O vacancy with added 2 F near the interface of nitrided SiO2 on the polar faces of 4H-SiC, interface 2, 4H-SiC(000-1) (C face) against nitrided a-SiO2, site 0.6 Å into the SiO2 / HISS (remark: one site in one model; shallow levels aren't counted; its rebonding leaves an atom further out short of a bond; its depth differs with its charge) / stable defect charge in the n-type limit (EF = E_CBM) of 4H-SiC: -2 e